Computed values

Compound; Symmetry; Case; Theory; Theoretical energy band gap [eV]
Cs2InCl5; P4/mmm; -; DD-RSH-CAM; 6.62
TeSeO4; Ima2; (100) in-plane biaxial strain of -1.5%; mTASK; 4.04
Y3Ru2In; P4/mmm; -1% [100] uniaxial strain; HSEsol; 0.00
CdZn3SnO6; R3m; +6.75% [1-100]/[0001] shear strain; HSE06; 1.29
Ba2CaS3; P-3m1; fixed Ba2SrS3 cell; r²SCAN50; 5.57
NbAu5; Cmmm; (001) in-plane biaxial strain of +2%; MS0; 0.00
BaSnCuSe3; P2_1/m; (010) in-plane biaxial strain of -2%; HSE06; 0.00
Hf2TiSiC4; P3m1; P3m1-ordered, unlike-pair fraction 30%; GW (G0W0@HSE06); 1.15
Sc2Ni9Ga; P4/mmm; -; HSEsol; 0.00
PbBe3S3Se; Pmm2; -; B3PW91; 1.50
Al8N2AsP3Sb2; C2; -; r2SCAN; 1.14
LaAlSe2; Cm; fixed LaGaSe2 cell; HSE06; 0.71